Simulation summary

rev-vdW-DF2 run on adsorbed CCHCHCHC(C)O on Ir(211) (remark: this method missed its lab check) finished: formation energy referenced to gas-phase CH₄, H₂O and H₂ = 5.97 eV